Computed values

1. AgLi$_{2}$LaBi$_{2}$ (space group P$\bar{3}$m1, #164), using the NaLi$_{2}$LaBi$_{2}$ cell parameters: M08-HX computed minimum direct band gap 3.227 eV
2. Sr$_{2}$PtAuIn$_{12}$ (space group I4/mmm, #139): PBEsol (remark: without LO-TO splitting) highest phonon wavenumber at q = 0 (without LO–TO splitting) 192 1/cm
3. BaIrPtSe$_{6}$ (space group P312, #149): HSE06 computed energy gap 0.0 eV
4. TiPt$_{5}$P (space group P4/mmm, #123), (001)-plane biaxial strain: +1%: r2SCAN electronic density of states near the Fermi level (within about 0.2 eV) 0.601 states/eV per atom, strain energy E$_{s}$ 3.246 meV per atom, direction-averaged in-plane stress σ$_{ip}$ (positive for tension) 3.129 GPa